HISS run on trigonal Ge₄Si₇C (P3m1), under biaxial strain of +0.75% in the (0001) plane finished: volume = 19 Å³ per atom
GGA-PBEsol run on tetragonal ZrScCu (P4/nmm) finished: volume = 19 Å³ per atom
HSE run on tetragonal MgNa₂SiSe₄ (I4̄2m) finished: volume = 27 Å³ per atom
GGA-PBEsol run on Nb8Fe (Fmmm), at 8 GPa finished: volume = 16 Å³ per atom
GGA-PBEsol run on Rb2CrCl2Br2 (I4/mmm), spins alternating (110) planes finished: volume = 29 Å³ per atom
GGA-PBEsol run on tetragonal Pb₄CdS₃Se₂ (I4mm) finished: volume = 26 Å³ per atom
r²SCAN run on trigonal Nb₄Ga₂BC (P3̄1m) finished: volume = 15 Å³ per atom
Stillinger-Weber (force field) run on monoclinic ordered HgSe₀.₅Te₀.₅ (C2) finished: volume = 31 Å³ per atom
PET-OMat-S (machine-learned potential) run on tetragonal ordered In₄.₅Ga₀.₅Pb (P4/mmm), under biaxial strain of +0.5% in the (010) plane finished: volume = 28 Å³ per atom
GGA-PBEsol run on L21 ZrRh₂Sn finished: volume = 17 Å³ per atom
MEAM (force field) run on Co7Al (Fm-3m), +0.75% biaxial strain in the (001) plane finished: volume = 12 Å³ per atom
r2SCAN+rVV10 run on monoclinic ordered MgGeSe₁.₅Te₁.₅ (Cm), under biaxial strain of -1% in the (001) plane finished: volume = 27 Å³ per atom